{"formula": "one N atom replacing one O atom in amorphous In-Ga-Zn oxide (In:Ga:Zn atomic ratio 4:1:1)", "case": "in place of an O atom that had three In nearest neighbors at 2.07, 2.10 and 2.23 Å", "xc": "HISS", "remark": "a learned potential made the glass; not checked against measurements, and a related check on crystals missed; a single hole may be bound too weakly; one site in one model", "transition level below conduction band (+1/0) [eV]": 0.16, "transition level below conduction band (0/-1) [eV]": 0.54, "transition level above valence band (+1/0) [eV]": 2.94, "transition level above valence band (0/-1) [eV]": 2.56}
{"formula": "peroxo defect of charge +2 arising from hole self-trapping in noncrystalline Ga-Zn oxide (Ga:Zn molar ratio 1:5)", "case": "residing within a few Å of oxygen at the upper edge of the valence band, initially 1.91, 1.92, 2.06 and 2.08 Å from its bonded zinc atoms", "xc": "DFT-HSE06", "remark": "a learned potential made the glass; not checked against measurements, and a related check on crystals missed; one site in one model", "transition level below conduction band (+2/0) [eV]": 2.12, "transition level above valence band (+2/0) [eV]": 0.40}
{"formula": "F on O's site in amorphous InGaZnO4 of low density (4.75 g/cm³)", "case": "at an O site originally bonded to Ga at 1.84 Å, Ga at 2.02 Å, In at 2.25 Å, Zn at 2.35 Å", "xc": "DFT-r2SCAN", "remark": "a learned potential made the glass; not checked against measurements; one site in one model; in a larger cell the conduction band may take its electrons; includes a lasting rearrangement of the glass", "transition level below conduction band (+1/-1) [eV]": -0.63}
{"formula": "one N atom replacing one O atom in amorphous Ga-Zn oxide (Ga:Zn atomic ratio 1:1)", "case": "on a host O site, original nearest neighbours Ga (1.83 Å), Ga (1.84 Å) and Zn (1.98 Å)", "xc": "HSE06 (relaxed in HSE06)", "remark": "a learned potential made the glass; not checked against measurements, and a related check on crystals missed; one site in one model", "transition level below conduction band (+1/0) [eV]": 2.58, "transition level below conduction band (0/-1) [eV]": 1.41, "transition level above valence band (+1/-1) [eV]": 1.12, "transition level above valence band (+1/0) [eV]": 0.54, "transition level above valence band (0/-1) [eV]": 1.70}
{"formula": "N-for-B substitution in a suspended h-BN monolayer", "xc": "DFT-HSE06", "remark": "the conduction band edge is a weakly bound state; such values missed their lab check", "transition level below conduction band (+1/0) [eV]": 4.38, "transition level below conduction band (0/-1) [eV]": -0.12}
{"formula": "one N atom replacing one O atom in amorphous In-Zn oxide (In:Zn atomic ratio 1:1)", "case": "first coordination shell of the O site before defect formation: Zn 1.96 Å, In 2.09 Å, In 2.14 Å, Zn 2.22 Å", "xc": "DFT-r2SCAN", "remark": "a learned potential made the glass; not checked against measurements, and a related check on crystals missed; a single hole may be bound too weakly; one site in one model; in a larger cell the conduction band may take its electrons", "transition level below conduction band (0/-1) [eV]": -0.11, "transition level above valence band (0/-1) [eV]": 1.10}
{"formula": "a-In-Ga-O (In:Ga = 1:5) containing an O_i defect", "case": "site relaxing to a peroxide at q = 0, first O: d(O–Ga) = 2.00, 2.02 Å, second O: d(O–Ga) = 1.86 Å, d(O–In) = 2.52 Å", "xc": "HSE06 (relaxed in HSE06)", "remark": "a learned potential made the glass; not checked against measurements, and a related check on crystals missed; the RPA puts such levels lower in energy; one site in one model", "transition level below conduction band (0/-2) [eV]": 1.25}
{"formula": "N on O's site in amorphous In-Ga-Zn oxide (In:Ga:Zn = 2:1:2)", "case": "at an O site originally bonded to Zn at 1.97 Å, In at 2.04 Å, In at 2.09 Å", "xc": "HSE06 (relaxed in HSE06)", "remark": "a learned potential made the glass; not checked against measurements, and a related check on crystals missed; one site in one model", "transition level below conduction band (+1/0) [eV]": 0.79, "transition level below conduction band (0/-1) [eV]": 0.10, "transition level above valence band (+1/-1) [eV]": 2.00, "transition level above valence band (+1/0) [eV]": 1.65, "transition level above valence band (0/-1) [eV]": 2.34}
{"formula": "interstitial O in amorphous In-Ga-Zn-O with an In:Ga:Zn atomic ratio of 5:1:3", "case": "where the defect of charge 0 is a peroxide species, first O coordinated to Zn at 1.97 Å and In at 2.35 Å, second to In at 2.11 and 2.16 Å", "xc": "DD-PBE0", "remark": "a learned potential made the glass; not checked against measurements, and a related check on crystals missed; a single hole may be bound too weakly; one site in one model", "transition level below conduction band (0/-1) [eV]": 0.71, "transition level below conduction band (-1/-2) [eV]": 1.05, "transition level above valence band (0/-1) [eV]": 2.07, "transition level above valence band (-1/-2) [eV]": 1.73}
{"formula": "F on O's site in amorphous Ga2O3", "case": "at an O site originally bonded to Ga at 1.81 Å, Ga at 1.87 Å, Ga at 1.92 Å", "xc": "DD-PBE0", "remark": "a learned potential made the glass; not checked against measurements; one site in one model; includes a lasting rearrangement of the glass", "transition level below conduction band (+1/-1) [eV]": 0.63}
{"formula": "self-trapped holes (a peroxide at charge +2) in amorphous In-Ga-Zn oxide (In:Ga:Zn = 2:1:3)", "case": "on atoms within a few Å of an O site at the top of the valence band, originally bonded to Zn at 1.93 Å, Zn at 1.95 Å, Zn at 2.00 Å, In at 2.52 Å", "xc": "DFT-HSE06", "remark": "a learned potential made the glass; not checked against measurements, and a related check on crystals missed; one site in one model", "transition level below conduction band (+2/0) [eV]": 1.37, "transition level above valence band (+2/0) [eV]": 0.78}
{"formula": "one N atom replacing one O atom in amorphous Ga-Zn oxide (Ga:Zn atomic ratio 1:2)", "case": "first shell of the O site before the defect is introduced: Ga at 1.82 Å, Zn at 1.92 and 1.99 Å", "xc": "DD-PBE0", "remark": "a learned potential made the glass; not checked against measurements, and a related check on crystals missed; one site in one model", "transition level below conduction band (+1/-1) [eV]": 1.84, "transition level above valence band (+1/-1) [eV]": 2.14}